Calculated properties

asymmetric 43.2° grain boundary (5 -8 4)/(-10 -2 1) (Σ35) in L12 Al3Sc by PBEsol + Landauer transport (remark: the same calculation in r2SCAN missed its lab check on pure metals' clean boundaries; a form of nearly equal energy has another resistance) => specific resistance 1.84 fΩ m², mean electron reflection probability (incident from the (5 -8 4) grain) 50.4 %, mean electron reflection probability (incident from the (-10 -2 1) grain) 52.3 %, Landauer conductance per area 0.2794 ×10¹⁵ S/m²
CHC adsorbed on Ni/Si-terminated NiSi(111) by optB88-vdW//rev-vdW-DF2 (remark: the same calculation in rev-vdW-DF2 missed its lab check) => formation energy (against CH4(g) and H2(g)) 3.02 eV